- monolayer WSe2 on NiTe2: r2SCAN+rVV10 with HSE06 band edges (remark: this method failed a lab check: a barrier's change between two contacts, against spectra) Ec − EF at the interface 1.06 eV, EF − Ev at the interface 0.685 eV
- tetragonal LaCuOS(101) with an orthorhombic FeAl3Si2(100) overlayer: r2SCAN+rVV10 with HSE06 band edges (remark: this method failed a lab check: a barrier's change between two metals on one substrate) Ec − EF at the interface 1.03 eV, EF − Ev at the interface 1.83 eV
- monolayer SnS on RuO2(110): r2SCAN+rVV10 with HSE06 band edges (remark: the sheet didn't stay whole; this method failed a lab check: a barrier's change between two contacts, against spectra) Ec − EF at the interface 1.19 eV, EF − Ev at the interface 0.948 eV
- cubic BaSnO3(110) with a tetragonal Ta3B2(111) overlayer: r2SCAN+rVV10 with HSE06 band edges (remark: this method failed a lab check: a barrier's change between two metals on one substrate) Ec − EF at the interface -0.758 eV, EF − Ev at the interface 3.34 eV
- monoclinic Nb2O5(100) with a cubic TaIr3(111) overlayer: r2SCAN+rVV10 with HSE06 band edges (remark: this method failed a lab check: a barrier's change between two metals on one substrate) Ec − EF at the interface 0.869 eV, EF − Ev at the interface 3.24 eV
- Fm-3m Rh(110) on Pmc21 AlGaN2(100) [wurtzite (11-20)], fit 2: r2SCAN+rVV10 with HSE06 band edges (remark: this method failed a lab check: a barrier's change between two metals on one substrate) Ec − EF at the interface 2.29 eV, EF − Ev at the interface 2.10 eV
- P4/mmm Ba2Nb5O9(001) on Fm-3m LiI(100): r2SCAN+rVV10 with HSE06 band edges (remark: this method failed a lab check: a barrier's change between two metals on one substrate) Ec − EF at the interface 3.87 eV, EF − Ev at the interface 1.10 eV
- Ti(0001) coating on LiF(110) (rock salt type): r2SCAN+rVV10 with HSE06 band edges Ec − EF at the interface 4.49 eV
- orthorhombic MoO3(100) with a TiSi2(111) (Fddd) overlayer: r2SCAN+rVV10 with HSE06 band edges (remark: this method failed a lab check: a barrier's change between two metals on one substrate) Ec − EF at the interface 0.207 eV, EF − Ev at the interface 3.00 eV
- P63/mmc Cr2AlC(0001) on P-3m1 MgBr2(0001): r2SCAN+rVV10 with HSE06 band edges (remark: this method failed a lab check: a barrier's change between two metals on one substrate) Ec − EF at the interface 0.498 eV, EF − Ev at the interface 4.96 eV
- ML Sb2Te3/Cu(110) interface: r2SCAN+rVV10 with HSE06 band edges (remark: the sheet didn't stay whole; this method failed a lab check: a barrier's change between two contacts, against spectra) Ec − EF at the interface -0.291 eV, EF − Ev at the interface 1.03 eV
- CoSi/ZnS(001) metal-semiconductor junction: r2SCAN with HSE06 band edges (remark: this method failed a lab check: a barrier's change between two contacts on one III–V crystal; this method failed a lab check: a barrier's change between two nitrides or other such compounds on Si or Ge) Ec − EF at the interface 1.51 eV, EF − Ev at the interface 1.85 eV
- Fm-3m Pt(100) on Fm-3m CeO2(111): r2SCAN+rVV10 with HSE06 band edges (remark: this method failed a lab check: a barrier's change between two metals on one substrate) Ec − EF at the interface 0.785 eV, EF − Ev at the interface 2.69 eV
- tetragonal GeO2(100) with a cubic Fe(100) overlayer: r2SCAN+rVV10 with HSE06 band edges (remark: this method failed a lab check: a barrier's change between two metals on one substrate) Ec − EF at the interface -0.145 eV, EF − Ev at the interface 3.89 eV
- trirutile MgSb2O6(100) with a bcc Na(100) overlayer: r2SCAN+rVV10 with HSE06 band edges (remark: this method failed a lab check: a barrier's change between two metals on one substrate) Ec − EF at the interface -0.247 eV, EF − Ev at the interface 3.52 eV
- C2/m Nb2Se(100) on Fm-3m NaCl(110), fit 2: r2SCAN+rVV10 with HSE06 band edges (remark: this method failed a lab check: a barrier's change between two metals on one substrate) Ec − EF at the interface 2.03 eV, EF − Ev at the interface 4.66 eV
- I4/mcm W5Si3(101) on I-42d CuBS2(101): r2SCAN+rVV10 with HSE06 band edges (remark: this method failed a lab check: a barrier's change between two metals on one substrate) Ec − EF at the interface 1.70 eV, EF − Ev at the interface 1.04 eV
- P63/mmc Cd(0001) on P63mc AlN(0001)A, fit 3: r2SCAN+rVV10 with HSE06 band edges (remark: this method failed a lab check: a barrier's change between two metals on one substrate) Ec − EF at the interface 2.99 eV, EF − Ev at the interface 2.65 eV
- cubic SiGe(110) with an orthorhombic PtSi(101) overlayer: r2SCAN+rVV10 with HSE06 band edges (remark: this method failed a lab check: a barrier's change between two metals on one substrate) Ec − EF at the interface 0.870 eV, EF − Ev at the interface 0.139 eV
- cubic SrS(100) with a hexagonal NiSb(10-11) overlayer: r2SCAN+rVV10 with HSE06 band edges (remark: this method failed a lab check: a barrier's change between two metals on one substrate) Ec − EF at the interface 1.39 eV, EF − Ev at the interface 2.02 eV
- Pnma CoB(110) on Imma Zn2SnO4(001) [spinel (100)], fit 3: r2SCAN+rVV10 with HSE06 band edges (remark: this method failed a lab check: a barrier's change between two metals on one substrate) Ec − EF at the interface 0.297 eV, EF − Ev at the interface 2.52 eV
- rhombohedral GaF3(10-14) with an antiperovskite Ti3AlN(110) overlayer: r2SCAN+rVV10 with HSE06 band edges (remark: this method failed a lab check: a barrier's change between two metals on one substrate) Ec − EF at the interface 1.19 eV, EF − Ev at the interface 6.57 eV
- Co/ZnS(110) metal-semiconductor junction: r2SCAN with HSE06 band edges (remark: this method failed a lab check: a barrier's change between two contacts on one III–V crystal; this method failed a lab check: a barrier's change between two nitrides or other such compounds on Si or Ge) Ec − EF at the interface 1.34 eV, EF − Ev at the interface 2.02 eV
- cubic ZnSe(111)B with a hexagonal Hf5Ge3(0001) overlayer, lattice match 3: r2SCAN+rVV10 with HSE06 band edges (remark: this method failed a lab check: a barrier's change between two metals on one substrate) Ec − EF at the interface 0.853 eV, EF − Ev at the interface 1.49 eV
- orthorhombic SrSnO3(010) with an orthorhombic FeAl3Si2(001) overlayer: r2SCAN+rVV10 with HSE06 band edges (remark: this method failed a lab check: a barrier's change between two metals on one substrate) Ec − EF at the interface -0.727 eV, EF − Ev at the interface 4.30 eV
- monoclinic V2O5(001) with an orthorhombic Mo2C(101) overlayer: r2SCAN+rVV10 with HSE06 band edges (remark: this method failed a lab check: a barrier's change between two metals on one substrate) Ec − EF at the interface 0.296 eV, EF − Ev at the interface 2.54 eV
- ML MoTe2/WSi2(110) interface: r2SCAN+rVV10 with HSE06 band edges (remark: this method failed a lab check: a barrier's change between two contacts, against spectra) Ec − EF at the interface 0.562 eV, EF − Ev at the interface 0.814 eV
- I4/m Zr5Te4(110) on P63mc AlN(10-10): r2SCAN+rVV10 with HSE06 band edges (remark: this method failed a lab check: a barrier's change between two metals on one substrate) Ec − EF at the interface 2.58 eV, EF − Ev at the interface 3.06 eV
- amorphous Si0.9Al0.1O1.95/GaN gate stack: r2SCAN with hybrid band edges (remark: a learned potential made the glass; this method failed a lab check: barrier for electrons) conduction band offset ΔEc (positive if lower in GaN) 4.37 eV
- NiSi2 on SiGe(110): r2SCAN with HSE06 band edges Ec − EF at the interface 0.629 eV, EF − Ev at the interface 0.406 eV
- Rh(001) coating on Y2SiO5(001) (X2 oxyorthosilicate type): r2SCAN+rVV10 with HSE06 band edges Ec − EF at the interface 3.68 eV
- tetragonal Ba2SnO4(001) with a cubic Fe(100) overlayer: r2SCAN+rVV10 with HSE06 band edges (remark: this method failed a lab check: a barrier's change between two metals on one substrate) Ec − EF at the interface 0.366 eV, EF − Ev at the interface 4.06 eV